First-principles data

## Mg4ZrSnSi2N8 (space group P1), neutral Sn-on-Si antisite (site 2 of 2), 32-atom cell, from the pure elements
WC results
remark: doubtful: it includes the strain energy of another functional's geometry
defect formation energy: 3.82 eV

## Zr2Rh (space group I4/mcm), neutral Rh vacancy, 24-atom cell, Rh-rich
LDA results
remark: doubtful: it includes the strain energy of another functional's geometry
defect formation energy: 3.36 eV

## C2 Ge1 Si9 (space group #6), neutral Si_{C} (site 1 of 2), 24-atom cell, from the pure elements
PBE results
remark: doubtful: it includes the strain energy of another functional's geometry
defect formation energy: 0.49 eV

## wurtzite gallium arsenide (space group #186), neutral V_{As}, 36-atom cell, Ga-rich
LDA results
defect formation energy: 2.62 eV

## monoclinic Cr5Te8, neutral V_{Te} (site 1 of 3), 26-atom cell, Te-rich
PBEsol results
defect formation energy: 2.15 eV

## Al1 As1 Ga1 In1 Sb2 (space group #6), neutral Sb_{Ga} (site 1 of 2), 24-atom cell, from the pure elements
PBEsol results
remark: doubtful
defect formation energy: 1.50 eV

## titanium nitride, neutral V_{Ti}, 32-atom cell, N-rich
PET-MAD-S 1.6 (machine-learned potential) results
defect formation energy: -0.73 eV

## S1 Se1 W1 (space group #187), neutral V_{Se}, 24-atom cell, from the pure elements
LDA results
remark: doubtful: it includes the strain energy of another functional's geometry
defect formation energy: 2.98 eV

## Ba2PbTiO6 (space group Fm-3m), neutral Pb-on-Ba antisite, 30-atom cell, from the pure elements
PBE results
defect formation energy: 4.13 eV

## Mo1 S2 Se2 Ta1 (space group #156), neutral V_{Mo}, 24-atom cell, from the pure elements
PBE+D3(BJ) results
defect formation energy: 5.74 eV

## As3 Li4 P1 Zn4 (space group #215), neutral Li_{Zn}, 24-atom cell, from the pure elements
PBE results
remark: doubtful: it includes the strain energy of another functional's geometry
defect formation energy: -0.17 eV

## rutile tin dioxide (space group #136), neutral V_{O}, 24-atom cell, Sn-rich
r2SCAN results
defect formation energy: 1.80 eV

## LuNi2B2C (space group I4/mmm), neutral C vacancy, 30-atom cell, from the pure elements
PBE results
remark: doubtful: it includes the strain energy of another functional's geometry
defect formation energy: 0.65 eV

## iridium, neutral C_{i}, 27-atom cell, from the pure elements
LAK results
remark: doubtful: it includes the strain energy of another functional's geometry
defect formation energy: 3.20 eV

## S3 Sb1 Tl3 (space group #160), neutral Sb_{S}, 28-atom cell, from the pure elements
PBEsol results
defect formation energy: 1.65 eV

## ε-tantalum nitride (space group #189), neutral V_{N}, 36-atom cell, Ta-rich
PET-OMat-S (machine-learned potential) results
defect formation energy: 0.57 eV

## Al1 Ga3 P4 (space group #156), neutral Ga_{Al}, 32-atom cell, from the pure elements
PBE+D3(BJ) results
remark: doubtful: it includes the strain energy of another functional's geometry
defect formation energy: 0.37 eV

## C3 Ge1 Si4 (space group #38), neutral C_{i}, 48-atom cell, from the pure elements
r2SCAN results
defect formation energy: 1.97 eV

## C8 Si7 Sn1 (space group #8), neutral V_{Si} (site 5 of 7), 32-atom cell, from the pure elements
LDA results
remark: doubtful: it includes the strain energy of another functional's geometry
defect formation energy: 7.70 eV

## Cd4 Hg2 S3 Se3 (space group #156), neutral Li_{i}, 36-atom cell, from the pure elements
LAK results
remark: doubtful: it includes the strain energy of another functional's geometry
defect formation energy: -0.74 eV

## Mg2ZnO3 (space group P-3m1), neutral Zn-on-Mg antisite, 24-atom cell, from the pure elements
PBEsol results
defect formation energy: 2.86 eV

## nickel disilicide (space group #225), neutral Si_{i}, 24-atom cell, Ni-rich
rSCAN results
remark: doubtful: it includes the strain energy of another functional's geometry
defect formation energy: 5.32 eV

## Zr2CSe (space group R-3m), neutral Se-on-C antisite, 28-atom cell, from the pure elements
PET-OMat-S (machine-learned potential) results
defect formation energy: 1.01 eV

## Mo1 N2 Nb1 (space group #187), neutral H_{i}, 36-atom cell, from the pure elements
PBEsol results
defect formation energy: 1.32 eV